| formula | symmetry | method | result |
|---|---|---|---|
| La3Pt4In7 | C2/m | r²SCAN | volumetric mass density 10.24 g/cc; formation energy with respect to competing phases 10 meV/atom; cohesive energy per atom 4.55 eV atom⁻¹; DOS at E_F 0.49 per eV per atom |
| bismuth rhodium bromide (Bi7RhBr8) | P21/c | r2SCAN+rVV10 | volumetric mass density 7.06 g/cc; formation energy with respect to competing phases 32 meV/atom; cohesive energy per atom 2.78 eV atom⁻¹ |
| nickel gallium boride (Ni21Ga2B6) | Fm-3m | r²SCAN | volumetric mass density 8.55 g/cc; formation energy with respect to competing phases -10 meV/atom; cohesive energy per atom 5.14 eV atom⁻¹; DOS at E_F 0.53 per eV per atom |
| Cu21Ag19 | P1 | r²SCAN | volumetric mass density 9.80 g/cc; formation energy with respect to competing phases 120 meV/atom; cohesive energy per atom 3.29 eV atom⁻¹; DOS at E_F 0.26 per eV per atom |